First-principles data

tetragonal BeCu2GeS4 (I-42m) | DFT-HSE06 | computed smallest direct band-gap energy Eg,dir 1.73 eV | mass density 4.03 g/cc | formation energy ΔEcp relative to the most competing phases 18 meV/atom
orthorhombic AlGd3O6 (Cmc2_1) | DFT-HSE06 | computed smallest direct band-gap energy Eg,dir 5.91 eV | bandgap calculated with spin–orbit coupling (SOC) 5.82 eV